First-principles data

Task: estimate the r²SCAN result for the (120) surface of Mg2(CH2O2N)(BO3) (Ama2) (remark: may be polar).
Answer: surface energy 0.79 J/m2

Task: estimate the GGA-PBEsol result for the (10-10) surface of FeNi6B3 (P63mc).
Answer: surface energy 2.50 J/m2

Task: estimate the r²SCAN result for the (103) surface of YMn2AlGe (I4mm).
Answer: surface energy 1.25 J/m2

Q: What does r²SCAN give for the (11-23) surface of BiUO4 (R-3m) (remark: perhaps lowered by a distortion)?
A: The surface energy is 0.78 J/m2.

Q: What does r²SCAN give for the (130) surface of calcium manganite (Cmcm)?
A: The surface energy is 1.01 J/m2.

Task: estimate the r²SCAN result for the (11$\bar{1}$) surface of BeSc$_{2}$SiO$_{6}$ (P2$_{1}$/c) (remark: perhaps lowered by a distortion).
Answer: surface energy 1.09 J/m2

Task: estimate the r²SCAN result for the (11$\bar{2}$0) surface of Co$_{3}$Ni$_{4}$B$_{3}$ (P6$_{3}$mc).
Answer: surface energy 2.55 J/m2

Task: estimate the r2SCAN+rVV10 result for the (110) surface of In$_{2}$Ge$_{2}$Te (I4$_{1}$/amd).
Answer: surface energy 0.65 J/m2

Q: What does r²SCAN give for the (010) surface of Co$_{3}$NiPt$_{5}$ (Cmcm)?
A: The surface energy is 1.68 J/m2.

Task: estimate the r²SCAN result for the (10$\bar{1}$0) surface of ScRe$_{2}$C$_{2}$ (P$\bar{3}$m1).
Answer: surface energy 2.85 J/m2

Task: estimate the r2SCAN+rVV10 result for the (110) surface of C$_{5}$H$_{4}$ (Cm).
Answer: surface energy 0.13 J/m2

Task: estimate the r²SCAN result for the (0001) surface of La$_{4}$GdO$_{7}$ (R$\bar{3}$m).
Answer: surface energy 0.42 J/m2